Simulation summary

Ni growth on Ni(111) by thermal ALD, half-cycle A: NiCl2, half-cycle B: SiH4 (doses: 10 Pa for 2 s then 100 Pa for 10 s, with 5 s purges) was studied in a mean-field microkinetic model on optB88-vdW//rev-vdW-DF2 (worse than guessing on published processes) (remark: this model missed its lab check; growth may be false or begin too cold, as the functionals may put it too far downhill; some by-products' volatility is assumed; unlimited, CVD-like growth from an endless supply of gas), where its net number of Ni atoms deposited per unit area per cycle at 400 °C equals 31 atoms/nm².